Computed values

Calculations on Mn7V8LiK16H48 (No. 164) with r2SCAN+rVV10 yield a highest magnetic moment on any atom of 3.79 μB, a magnetization of 0.16 T and an absolute value of the spin polarization at EF of 100 %.
With r²SCAN, we obtain for Nb2NiN4 (No. 55) a highest magnetic moment on any atom of 0.63 μB, a magnetization of 0.00 T, an absolute value of the spin polarization at EF of 0.00 % and a FM stabilisation energy against the most favourable competing order of -25 meV per magnetic atom.
Calculations on Mn2SnBi (Pnma) with r²SCAN yield a highest magnetic moment on any atom of 3.87 μB, a magnetization of 0.93 T, an absolute value of the spin polarization at EF of 30 % and a FM stabilisation energy against the most favourable competing order of 94 meV per magnetic atom.
Calculations on Cu2Bi2O5 (No. 166) with r2SCAN+rVV10 (remark: the magnetic order is undecided) yield a highest magnetic moment on any atom of 0.66 μB, a magnetization of 0.00 T, an absolute value of the spin polarization at EF of 0.00 % and a FM stabilisation energy against the most favourable competing order of 0.0 meV per magnetic atom.
Calculations on CuCo (No. 187) with r²SCAN yield a highest magnetic moment on any atom of 1.93 μB, a magnetization of 0.92 T, an absolute value of the spin polarization at EF of 42 % and a FM stabilisation energy against the most favourable competing order of 50 meV per magnetic atom.
With r²SCAN, we obtain for Fe3B2 (No. 127) a highest magnetic moment on any atom of 2.68 μB, a magnetization of 1.90 T, an absolute value of the spin polarization at EF of 32 % and a FM stabilisation energy against the most favourable competing order of 125 meV per magnetic atom.
Calculations on NiAl3SiN5 (P2221) with r²SCAN yield a highest magnetic moment on any atom of 1.42 μB, a magnetization of 0.00 T and a FM stabilisation energy against the most favourable competing order of -68 meV per magnetic atom.
With r²SCAN, we obtain for OsKO3 (No. 148) a highest magnetic moment on any atom of 1.15 μB and a magnetization of 0.00 T.
Calculations on Fe3Al (Fm-3m) with r²SCAN yield a highest magnetic moment on any atom of 2.64 μB, a magnetization of 1.79 T, an absolute value of the spin polarization at EF of 71 % and a FM stabilisation energy against the most favourable competing order of 121 meV per magnetic atom. In experiments on it, the ordered moment is 1.46 μB (for Fe, Fe II site, average) and the saturation magnetisation is 1.1 T (293 K).
With r2SCAN+U, we obtain for Mn3MgO4 (No. 215) a highest magnetic moment on any atom of 4.02 μB, a magnetization of 0.00 T and a FM stabilisation energy against the most favourable competing order of -142 meV per magnetic atom.
With r2SCAN+U, we obtain for Ti3HfO5 (No. 6) a highest magnetic moment on any atom of 1.17 μB and a magnetization of 0.00 T.
With r2SCAN+U+rVV10, we obtain for CuIr2O6 (P42/mnm) a highest magnetic moment on any atom of 0.74 μB, a magnetization of 0.00 T, an absolute value of the spin polarization at EF of 0.00 % and a FM stabilisation energy against the most favourable competing order of -22 meV per magnetic atom.
With r²SCAN, we obtain for Mn7LiSe8 (No. 225) (remark: the magnetic order is undecided) a highest magnetic moment on any atom of 4.35 μB, a magnetization of 0.00 T, an absolute value of the spin polarization at EF of 0.00 % and a FM stabilisation energy against the most favourable competing order of -31 meV per magnetic atom.
Calculations on Mn2MoC2 (No. 63) with r²SCAN yield a highest magnetic moment on any atom of 2.79 μB, a magnetization of 1.27 T, an absolute value of the spin polarization at EF of 17 % and a FM stabilisation energy against the most favourable competing order of 7 meV per magnetic atom.
With r2SCAN+U, we obtain for SnMnLaO5 (No. 157) a highest magnetic moment on any atom of 3.35 μB, a magnetization of 0.00 T and a FM stabilisation energy against the most favourable competing order of -2.5 meV per magnetic atom.
With r²SCAN, we obtain for Ti3Mn3FePd9 (P-3m1) (remark: the magnetic order is undecided) a highest magnetic moment on any atom of 3.87 μB, a magnetization of 0.00 T, an absolute value of the spin polarization at EF of 0.00 % and a FM stabilisation energy against the most favourable competing order of -3 meV per magnetic atom.
Calculations on Ni5GeO10B2 (No. 62) with r2SCAN+U yield a highest magnetic moment on any atom of 1.70 μB, a magnetization of 0.00 T and a FM stabilisation energy against the most favourable competing order of -18 meV per magnetic atom.
With PBEsol, we obtain for CoLuC (No. 131) (remark: the magnetic order is undecided) a highest magnetic moment on any atom of 0.39 μB, a magnetization of 0.00 T, an absolute value of the spin polarization at EF of 0.00 % and a FM stabilisation energy against the most favourable competing order of -3 meV per magnetic atom.
Calculations on Bi2Cr2Ca (No. 139) with r²SCAN yield a highest magnetic moment on any atom of 3.74 μB, a magnetization of 0.00 T, an absolute value of the spin polarization at EF of 0.00 % and a FM stabilisation energy against the most favourable competing order of -97 meV per magnetic atom.
Calculations on Mo3BN5 (No. 1) with r²SCAN yield a highest magnetic moment on any atom of 0.80 μB, a magnetization of 0.03 T and an absolute value of the spin polarization at EF of 50 %.
Calculations on MnGa3O6 (P-1) with r2SCAN+U yield a highest magnetic moment on any atom of 3.28 μB, a magnetization of 0.00 T and a FM stabilisation energy against the most favourable competing order of -16 meV per magnetic atom.
With HSE06, we obtain for WOsBiO7 (No. 4) (remark: the magnetic order is undecided) a highest magnetic moment on any atom of 0.29 μB and a magnetization of 0.00 T.
Calculations on SrTiO (P4/nmm) with r²SCAN yield a highest magnetic moment on any atom of 1.07 μB, a magnetization of 0.00 T, an absolute value of the spin polarization at EF of 0.00 % and a FM stabilisation energy against the most favourable competing order of -34 meV per magnetic atom.
With r²SCAN, we obtain for PtRhCo6 (No. 51) a highest magnetic moment on any atom of 2.04 μB, a magnetization of 1.53 T, an absolute value of the spin polarization at EF of 63 % and a FM stabilisation energy against the most favourable competing order of 83 meV per magnetic atom.
With r²SCAN, we obtain for Ir5Ni5Ba7Rb3O30 (No. 160) a highest magnetic moment on any atom of 1.76 μB, a magnetization of 0.00 T and a FM stabilisation energy against the most favourable competing order of -30 meV per magnetic atom.
Calculations on In4FeSbO10 (No. 6) with r2SCAN+U yield a highest magnetic moment on any atom of 3.91 μB, a magnetization of 0.00 T and a FM stabilisation energy against the most favourable competing order of -136 meV per magnetic atom.
With r²SCAN, we obtain for InCoO3 (No. 63) (remark: the magnetic order is undecided) a highest magnetic moment on any atom of 2.54 μB and a magnetization of 0.00 T.
Calculations on Fe4MgSrO8 (No. 4) with HSE06 yield a highest magnetic moment on any atom of 3.74 μB, a magnetization of 0.00 T and a FM stabilisation energy against the most favourable competing order of -269 meV per magnetic atom.
With r2SCAN+U, we obtain for NbNiAg3O5 (No. 2) (remark: the magnetic order is undecided) a highest magnetic moment on any atom of 1.68 μB, a magnetization of 0.00 T and a FM stabilisation energy against the most favourable competing order of -1 meV per magnetic atom.
With r²SCAN, we obtain for NiFe7Ta3Sc (No. 156) a highest magnetic moment on any atom of 2.61 μB, a magnetization of 1.05 T, an absolute value of the spin polarization at EF of 4 % and a FM stabilisation energy against the most favourable competing order of 8 meV per magnetic atom.
Calculations on IrNi2Mg2Li3O8 (No. 35) with r2SCAN+U yield a highest magnetic moment on any atom of 1.62 μB, a magnetization of 0.00 T and a FM stabilisation energy against the most favourable competing order of -77 meV per magnetic atom.
Calculations on Ti3GaO6 (No. 1) with r2SCAN+U yield a highest magnetic moment on any atom of 0.65 μB, a magnetization of 0.00 T and a FM stabilisation energy against the most favourable competing order of -3 meV per magnetic atom.